Formula	Case	Method	Remark	Result
reaction [Zr(H₃SiO₄)(OH)₃(H₂O)₂] + H₄SiO₄ ⇌ [Zr(H₃SiO₄)₂(OH)₂(H₂O)₃] in aqueous solution	ligand, in any protonation state: silicate	ωB97M-V/C-PCM//B3LYP-D4 with no outer waters	not checked against measurements, and ωB97M-V/SMD's mean absolute error on binding constants is 8.1 log units	log Keq at 25 °C 0.8
proton-assisted ligand exchange of aqueous [TiCl(OH)₃(H₂O)₂] with Cl⁻ ([TiCl(OH)₃(H₂O)₂] + Cl⁻ + H⁺ ⇌ [TiOCl₂(H₂O)₃] + H₂O)	-	r2SCAN-D4/SMD//B3LYP-D4 with 12 explicit outer waters	not checked against measurements, and ωB97M-V/SMD's mean absolute error on binding constants is 1.8 log units	log Keq at 25 °C -0.4
Ti(C₆H₄O₂)(OH)₂(H₂O)₂ + C₆H₆O₂ = Ti(C₆H₄O₂)₂(H₂O)₂ + 2 H₂O (aqueous)	ligand, in any protonation state: catecholate	ωB97M-V/SMD//B3LYP-D4 with 12 explicit outer waters	not checked against measurements, and ωB97M-V/SMD's mean absolute error on binding constants is 1.8 log units	log Keq at 25 °C 5.2; standard Gibbs free energy change for the reaction at 25 °C -29.7 kJ mol⁻¹
complex formation in water (H₂O₂ + [Hf(HO₂)(O₂)(OH)₃(H₂O)]²⁻ → [Hf(HO₂)₂(O₂)(OH)₂]²⁻ + 2 H₂O)	ligand, in any protonation state: peroxide	r2SCAN-D4/SMD//B3LYP-D4 with no outer waters	not checked against measurements, and ωB97M-V/SMD's mean absolute error on binding constants is 8.1 log units	log Keq at 25 °C 3.8
Ti(OH)₄(H₂O)₂ + C₃H₇NO₃ = Ti(C₃H₆NO₃)(OH)₃(H₂O) + 2 H₂O (aqueous)	ligand, in any protonation state: L-serinate	ωB97M-V/SMD//B3LYP-D4 with 12 explicit outer waters plus a DLPNO-CCSD(T) correction found without them	not checked against measurements, and ωB97M-V/SMD's mean absolute error on binding constants is 1.8 log units	log Keq at 25 °C 8.6
ligand-exchange equilibrium [Zr(OH)₂(H₂O)₆]²⁺ + C₄H₆O₆ ⇌ [Zr(C₄H₄O₆)(H₂O)₆]²⁺ + 2 H₂O in water	ligand, in any protonation state: L-tartrate	ωB97M-V/SMD//B3LYP-D4 with no outer waters	not checked against measurements, and ωB97M-V/SMD's mean absolute error on binding constants is 8.1 log units	log Keq at 25 °C 8.4; standard Gibbs free energy change for the reaction at 25 °C -47.7 kJ mol⁻¹
the aqueous equilibrium [Hf(OH)4(H2O)2] + HSO4⁻ + H⁺ ⇌ [Hf(SO4)(OH)2(H2O)3] + H2O	ligand, in any protonation state: sulfate	ωB97M-V/SMD//B3LYP-D4 with no outer waters and a literature proton hydration energy	not checked against measurements, and ωB97M-V/SMD's mean absolute error on binding constants is 8.1 log units	log Keq at 25 °C 9.2; standard Gibbs free energy change for the reaction at 25 °C -52.7 kJ mol⁻¹
uptake of H⁺ and Cl⁻ ions by the [Sb(OH)₆]⁻ anion in aqueous medium to form [SbCl(OH)₅]⁻ plus H₂O	-	LC-ωPBE-D3(BJ)/SMD//B3LYP-D4 with no outer waters and a literature proton hydration energy	not checked against measurements, and ωB97M-V/SMD's mean absolute error on binding constants is 8.1 log units	log Keq at 25 °C 10.3
the aqueous equilibrium [NbOF2(OH)2(H2O)]⁻ + HF ⇌ [NbOF3(OH)(H2O)]⁻ + H2O	-	LC-ωPBE-D3(BJ)/SMD//B3LYP-D4 with no outer waters	not checked against measurements, and ωB97M-V/SMD's mean absolute error on binding constants is 8.1 log units	log Keq at 25 °C 10.9
reaction [MoO(OH)₃(H₂O)] + NH₃ ⇌ [MoO(NH₃)(OH)₃(H₂O)] in aqueous solution	-	ωB97M-V/SMD//B3LYP-D4 with no outer waters	not checked against measurements, and ωB97M-V/SMD's mean absolute error on binding constants is 8.1 log units	log Keq at 25 °C 3.9; standard Gibbs free energy change for the reaction at 25 °C -22.0 kJ mol⁻¹
the aqueous equilibrium [MoO2(OH)2(H2O)] + C6H6O3 ⇌ [MoO2(C6H5O3)(OH)(H2O)] + H2O	ligand, in any protonation state: maltolate	ωB97M-V/SMD//B3LYP-D4 with no outer waters	not checked against measurements, and ωB97M-V/SMD's mean absolute error on binding constants is 8.1 log units	log Keq at 25 °C 5.7; standard Gibbs free energy change for the reaction at 25 °C -32.5 kJ mol⁻¹
reaction [Hf(OH)₄(H₂O)₂] + C₃H₄O₄ ⇌ [Hf(C₃H₂O₄)(OH)₂(H₂O)₃] + H₂O in aqueous solution	ligand, in any protonation state: malonate	ωB97M-V/C-PCM//B3LYP-D4 with no outer waters	not checked against measurements, and ωB97M-V/SMD's mean absolute error on binding constants is 8.1 log units	log Keq at 25 °C 8.0
the aqueous equilibrium [Ge(H2PO4)(OH)3(H2O)] + H3PO4 ⇌ [Ge(H2PO4)2(OH)2(H2O)] + H2O	ligand, in any protonation state: phosphate	PBE0-D3(BJ)/SMD//B3LYP-D4 with no outer waters	not checked against measurements, and ωB97M-V/SMD's mean absolute error on binding constants is 8.1 log units	log Keq at 25 °C 1.4
reaction [Sb(OH)₃] + C₆H₈O₇ ⇌ [Sb(C₆H₆O₇)(OH)(H₂O)] + H₂O in aqueous solution	ligand, in any protonation state: citrate	ωB97M-V/SMD//B3LYP-D4 with 12 explicit outer waters	not checked against measurements, and ωB97M-V/SMD's mean absolute error on binding constants is 1.8 log units	log Keq at 25 °C 5.8; standard Gibbs free energy change for the reaction at 25 °C -32.9 kJ mol⁻¹
the aqueous equilibrium [TiOF(OH)3]²⁻ + HF ⇌ [TiOF2(OH)2]²⁻ + H2O	-	ωB97M-V/C-PCM//B3LYP-D4 with no outer waters	not checked against measurements, and ωB97M-V/SMD's mean absolute error on binding constants is 8.1 log units	log Keq at 25 °C 13.1
the aqueous equilibrium [AsO2(HO2)2]⁻ + H2O2 + H2O ⇌ [As(HO2)3(OH)3]⁻	ligand, in any protonation state: peroxide	DLPNO-CCSD(T)/CBS//B3LYP-D4 plus ωB97M-V/SMD solvation with no outer waters	not checked against measurements, and ωB97M-V/SMD's mean absolute error on binding constants is 8.1 log units	log Keq at 25 °C -9.4
aqueous equilibrium [MoO(OH)4]⁻ + Cl⁻ + H⁺ ⇌ [MoOCl(OH)3(H2O)]⁻	-	r2SCAN-D4/SMD//B3LYP-D4 with no outer waters and a literature proton hydration energy	not checked against measurements, and ωB97M-V/SMD's mean absolute error on binding constants is 8.1 log units	log Keq at 25 °C 8.5
aqueous equilibrium [TeO(OH)2(H2O)2] + Cl⁻ + H⁺ ⇌ [TeCl(OH)3(H2O)2]	-	PBE0-D3(BJ)/SMD//B3LYP-D4 with 12 explicit outer waters	not checked against measurements, and ωB97M-V/SMD's mean absolute error on binding constants is 1.8 log units	log Keq at 25 °C 2.7
reaction [Ge(OH)₄] + C₂H₆O₂ ⇌ [Ge(C₂H₅O₂)(OH)₃] + H₂O in aqueous solution	ligand, in any protonation state: ethylene glycol	ωB97M-V/SMD//B3LYP-D4 with 12 explicit outer waters	not checked against measurements, and ωB97M-V/SMD's mean absolute error on binding constants is 1.8 log units	log Keq at 25 °C -0.3; standard Gibbs free energy change for the reaction at 25 °C 2.0 kJ mol⁻¹
reaction [SbF₂(OH)(H₂O)₂] + HF ⇌ [SbF₃(H₂O)₂] + H₂O in aqueous solution	-	PBE0-D3(BJ)/SMD//B3LYP-D4 with 12 explicit outer waters	not checked against measurements, and ωB97M-V/SMD's mean absolute error on binding constants is 1.8 log units; a structure keeps a stray imaginary mode	log Keq at 25 °C 2.9
reaction [Sn(OH)₄(H₂O)₂] + H₂O₂ ⇌ [Sn(HO₂)(OH)₃(H₂O)₂] + H₂O in aqueous solution	ligand, in any protonation state: peroxide	ωB97M-V/C-PCM//B3LYP-D4 with no outer waters	not checked against measurements, and ωB97M-V/SMD's mean absolute error on binding constants is 8.1 log units	log Keq at 25 °C -1.1
reaction [VO(OH)₃] + C₃H₄O₄ ⇌ [VO(C₃H₂O₄)(OH)(H₂O)₂] in aqueous solution	ligand, in any protonation state: malonate	ωB97M-V/SMD//B3LYP-D4 with 12 explicit outer waters plus a DLPNO-CCSD(T) correction found without them	not checked against measurements, and ωB97M-V/SMD's mean absolute error on binding constants is 1.8 log units; a large T1 diagnostic	log Keq at 25 °C 5.5
the aqueous equilibrium [Si(C2H4NO2)(OH)4]⁻ + C2H5NO2 ⇌ [Si(C2H4NO2)2(OH)3]⁻ + H2O	ligand, in any protonation state: glycinate	DLPNO-CCSD(T)/CBS//B3LYP-D4 plus ωB97M-V/SMD solvation with no outer waters	not checked against measurements, and ωB97M-V/SMD's mean absolute error on binding constants is 8.1 log units	log Keq at 25 °C -4.3
Ti(OH)₄(H₂O)₂ + C₂H₈O₇P₂ = TiO(C₂H₆O₇P₂)(H₂O)₃ + 2 H₂O (aqueous)	ligand, in any protonation state: 1-hydroxyethane-1,1-diphosphonate	PBE0-D3(BJ)/SMD//B3LYP-D4 with 12 explicit outer waters	not checked against measurements, and ωB97M-V/SMD's mean absolute error on binding constants is 1.8 log units	log Keq at 25 °C 13.2
the aqueous equilibrium [TaO(OH)3(H2O)2] + C4H6O6 ⇌ [Ta(C4H4O6)(OH)3(H2O)] + 2 H2O	ligand, in any protonation state: L-tartrate	ωB97M-V/SMD//B3LYP-D4 with no outer waters	not checked against measurements, and ωB97M-V/SMD's mean absolute error on binding constants is 8.1 log units	log Keq at 25 °C 12.5; standard Gibbs free energy change for the reaction at 25 °C -71.2 kJ mol⁻¹
ligand exchange [Hf(SO₄)(OH)₂(H₂O)₃] + HSO₄⁻ + H⁺ → [Hf(SO₄)₂(H₂O)₄] + H₂O in water	ligand, in any protonation state: sulfate	r2SCAN-D4/SMD//B3LYP-D4 with 12 explicit outer waters	not checked against measurements, and ωB97M-V/SMD's mean absolute error on binding constants is 1.8 log units	log Keq at 25 °C 9.2
ligand-exchange equilibrium [Hf(OH)₂(H₂O)₆]²⁺ + C₂H₈O₇P₂ ⇌ [Hf(C₂H₆O₇P₂)(H₂O)₆]²⁺ + 2 H₂O in water	ligand, in any protonation state: 1-hydroxyethane-1,1-diphosphonate	LC-ωPBE-D3(BJ)/SMD//B3LYP-D4 with no outer waters	not checked against measurements, and ωB97M-V/SMD's mean absolute error on binding constants is 8.1 log units	log Keq at 25 °C 20.4
aqueous equilibrium [MoO3(OH)]⁻ + H3PO4 + H2O ⇌ [MoO2(HPO4)(OH)(H2O)2]⁻	ligand, in any protonation state: phosphate	PBE0-D3(BJ)/SMD//B3LYP-D4 with 12 explicit outer waters	not checked against measurements, and ωB97M-V/SMD's mean absolute error on binding constants is 1.8 log units	log Keq at 25 °C -2.9
Ti(OH)₄(H₂O)₂ + C₆H₆O₃ = Ti(C₆H₅O₃)(OH)₃(H₂O) + 2 H₂O (aqueous)	ligand, in any protonation state: maltolate	LC-ωPBE-D3(BJ)/SMD//B3LYP-D4 with no outer waters	not checked against measurements, and ωB97M-V/SMD's mean absolute error on binding constants is 8.1 log units	log Keq at 25 °C 10.3
the aqueous equilibrium [AsCl(OH)2] + Cl⁻ + H⁺ ⇌ [AsCl2(OH)] + H2O	-	ωB97M-V/SMD//B3LYP-D4 with 12 explicit outer waters plus a DLPNO-CCSD(T) correction found without them	not checked against measurements, and ωB97M-V/SMD's mean absolute error on binding constants is 1.8 log units	log Keq at 25 °C -3.8
ligand-exchange equilibrium [SiO(OH)₃]⁻ + C₃H₄O₄ ⇌ [Si(C₃H₂O₄)(OH)₃]⁻ + H₂O in water	ligand, in any protonation state: malonate	LC-ωPBE-D3(BJ)/SMD//B3LYP-D4 with no outer waters	not checked against measurements, and ωB97M-V/SMD's mean absolute error on binding constants is 8.1 log units	log Keq at 25 °C 6.7
aqueous equilibrium [Si(C6H4O2)(OH)3]⁻ + C6H6O2 ⇌ [Si(C6H4O2)2(OH)]⁻ + 2 H2O	ligand, in any protonation state: catecholate	PBE0-D3(BJ)/SMD//B3LYP-D4 with 12 explicit outer waters	not checked against measurements, and ωB97M-V/SMD's mean absolute error on binding constants is 1.8 log units	log Keq at 25 °C 4.2